{"compound": "HCO adsorbed on the (211) face of rhodium with an existing adlayer of 1.7 EtCp/nm²", "system": "A = 1.78 nm²", "method": "r²SCAN+rVV10//rev-vdW-DF2", "remark": "the same calculation in rev-vdW-DF2 missed its lab check on clean surfaces; the slab's lower magnetic state isn't used", "formation energy (gas-phase references: CH4, H2O, H2) [eV]": 1.08}